Computed values

Cr4MoWS4Se8 (space group No. 8) was studied in r²SCAN+rVV10 (remark: doubtful: it includes the strain energy of another functional's geometry), where its mixing enthalpy with respect to P3m1 Cr2MoS2Se4 and P3m1 Cr2WS2Se4 equals -27.70 meV atom⁻¹.
the SrAgBi(110) surface (space group No. 216) (7.5-Å-thick slab) was studied in HISS+SOC, where its EA equals 3.19 eV.
Within PET-OMAD-S (machine-learned potential), Mg4IrPtIn2 (space group No. 187) is found to have a formation enthalpy of -0.43 eV/atom.
Within HSE06, Hf5Co2Au (space group No. 140) is found to have a N(E) within ~0.4 eV of EF of 0.636 states/eV per atom.
Within N12, Ta(W) in a sheet of WOF3 (1 out of 4) is found to have a N(E) within ~0.4 eV of EF of 0.410 states/eV per atom.
Within PBEsol, the V8Ru(110) surface (space group No. 139) (6.3-Å-thick slab) (remark: doubtful) is found to have a N(E) within ~0.2 eV of EF of 1.389 states/eV per atom.
inverse perovskite Ba3PbO was studied in MACE-MPA-0 (machine-learned potential), where its polycrystalline shear modulus in the Voigt-Reuss-Hill approximation equals 20.26 GPa, its Hill Young's modulus EH equals 50.85 GPa, its single-crystal elastic constant C11 equals 61.15 GPa, its single-crystal elastic constant C12 equals 21.27 GPa, its single-crystal elastic constant C44 equals 20.48 GPa and its polycrystalline Poisson's ratio ν (Hill average) equals 0.255.
Within r²SCAN+D3(BJ), Hg3P2Cl2 (space group No. 2) is found to have a cell volume per atom of 26.6 A^3/atom.
Within HSE06, Pb8S7Se (space group No. 65) is found to have a unit-cell edge length a of 8.479 Å, a unit-cell edge length b of 23.98 Å and a lattice parameter c of 4.238 Å.
the SrCa2Zn2Ga2(11-20) surface (space group No. 166) (6.7-Å-thick slab) was studied in LDA, where its vacuum work function equals 2.55 eV.
Within r2SCAN, the (001) surface of Pt4Sn (space group Imma) (7.3 Å film) is found to have a vacuum work function of 4.99 eV.
Pb3Sn2SSe4 (space group No. 139) was studied in PBEsol, where its formation enthalpy equals -0.50 eV/atom.
Zr(Nb) (4-fold site) in Nb3S (space group No. 5) (1 out of 24) was studied in PBEsol, where its substitution energy equals -0.42 eV.
Within HSE06, the Sr4Ag(001) surface (space group No. 87) (6.0-Å-thick slab) (remark: doubtful) is found to have a N(E) within ~0.2 eV of EF of 0.905 states/eV per atom.
Pb2HgS2I2 (space group C2/m) was studied in PET-MAD-S 1.6+D3(BJ) (machine-learned potential), where its polycrystalline shear modulus in the Voigt-Reuss-Hill approximation equals 10.35 GPa, its Hill Young's modulus EH equals 26.92 GPa, its polycrystalline Poisson's ratio ν (Hill average) equals 0.301, its longitudinal wave velocity of the polycrystalline aggregate equals 2.302 km s⁻¹, its aggregate shear-wave velocity VS equals 1.228 km s⁻¹ and its Debye temperature from elastic wave velocities equals 128.3 K.
A two-dimensional crystal of TaSnS4 (space group No. 12) (N = 2 layers) was studied in rVV10, where its nearest-neighbor distance averaged over all atoms equals 2.499 Å, its separation of the outermost nuclei along the surface normal equals 8.655 Å and its mean interlayer distance equals 5.724 Å.
Within PBEsol, Ti3CuAg2Al9 (space group No. 146) is found to have a N(E) within ~0.4 eV of EF of 0.605 states/eV per atom and a mixing enthalpy with respect to P3m1 TiCuAl3 and P3m1 TiAgAl3 of 3.438 meV atom⁻¹.
Within r2SCAN, a (101) film of BaPt4Al4 (about 8 Å thick (on the ordered crystal's own axes), with Zn for the outermost Al) is found to have a vacuum work function of 4.30 eV.
Sc(Ni) in perovskite LaNiO3 (space group No. 167) (12.5% Sc doping) was studied in r2SCAN, where its N(E) within ~0.4 eV of EF equals 0.109 states/eV per atom, its spin polarization near EF equals 92.70 %, its total magnetization of the cell equals 7 μ_B and its largest on-site spin moment equals 1.238 μ_B.
The (101) surface of Hf3Ge2 (space group P4/mbm) (9.7 Å film) was studied in PBEsol, where its γ_surf equals 2.33 J m-2.
Within PBEsol, Zn(In)^0 (2-fold site) in Rh2ZnIn5 (space group No. 84) (cell size N_atoms = 32) is found to have a N(E) within ~0.4 eV of EF of 0.327 states/eV per atom.
Zn(In) in MgSc2In (space group No. 63) (1 out of 12) was studied in HSE06, where its N(E) within ~0.4 eV of EF equals 0.541 states/eV per atom.
MnRuNiGa (space group No. 216) was studied in PBEsol, where its cell volume per atom equals 12.5 A^3/atom.
Within r²SCAN+SOC, Au(Pd) (4-fold site) in Y2Pd3AgAl4 (space group No. 21) (1 out of 9) is found to have a N(E) within ~0.4 eV of EF of 0.560 states/eV per atom.